Simulation summary

| Compound | Symmetry | Case | Method | Remark | Ionization energy [eV] | lab value |
|---|---|---|---|---|---|---|
| zinc-blende Si₀.₅Ge₀.₅ | - | (110) face, slab thickness 5.9 Å, H-passivated | AM05 | - | 4.58 | - |
| ordered Hf₀.₅Zr₀.₅O₂ | No. 11 | (010) face, d_slab = 5.4 Å | GGA-PBE | - | 5.88 | - |
| ScAlN2 | R3m | (11-20) surface, 11.5 Å film | rSCAN | - | 4.31 | - |
| ordered Ga₀.₅Al₀.₅N | No. 8 | (010) face, d_slab = 7.9 Å | GGA-PBE | - | 5.71 | - |
| 2H-zinc(II) selenide | - | (11-20) face, d_slab = 7.9 Å | GGA-PBE | - | 5.83 | ZnSe (F-43m): ionisation energy 6.82 eV (vacuum-cleaved surface) |
| Sb₂S₃ (antimony sulfide) | No. 166 | free-standing 2D crystal, 3-layer-thick film | optB88-vdW | - | 5.77 | - |
| GeS₂ (germanium(IV) sulfide) | - | free-standing 2D crystal | GGA-PBEsol | - | 5.58 | - |
| ZnGa₂S₄ (zinc thiogallate) | No. 121 | (101) face, d_slab = 18.6 Å | PBE+D3(BJ) | - | 6.07 | - |
| SnZnS₂ | - | point defect In_Sn in a sheet, 11.1% In substitution | GGA-PBE | doubtful | 5.60 | - |
| α-cristobalite germania | - | (001) face, d_slab = 5.5 Å | GGA-PBE | - | 8.14 | - |
| cubic potassium fluorosilicate | No. 225 | (110) face, d_slab = 8.6 Å | r²SCAN | - | 8.74 | - |
| H₄SnN₂F₂ | No. 12 | free-standing 2D crystal, number of layers: 1 | r2SCAN+D3(BJ) | - | 6.26 | - |